Calculated properties

Within rev-vdW-DF2, CH3CH2CH2CH adsorbed on the Mo(110) surface is found to have a shortest adsorbate-to-substrate C–Mo bond distance of 2.16 Å, a shortest adsorbate-to-substrate H–Mo bond distance of 1.97 Å, a longest C-H bond length in the adsorbate of 1.20 Å and a longest carbon-carbon bond length in the adsorbate of 1.53 Å.